Li2GaMnSe4 (P2/m) (spins ferromagnetic) was studied in DFT (PBEsol), where its average DOS within approximately ±0.4 eV of the Fermi level equals 0.294 states/eV per atom, its spin polarisation in the vicinity of the Fermi level equals 26.07 % and its max. atomic spin moment m_s equals 3.405 μB.